DFT results

strontium tantalum vanadium oxide SrTa2V2O11 (space group Cm) by r2SCAN, static, by perturbation theory → static d for like polarisations in the best direction 4.29 pm/V, powder's static d 2.19 pm/V
sodium bismuth titanium oxide NaBiTi2O6 (space group Pc) by r2SCAN, static, by perturbation theory → static d for like polarisations in the best direction 25.51 pm/V, powder's static d 13.89 pm/V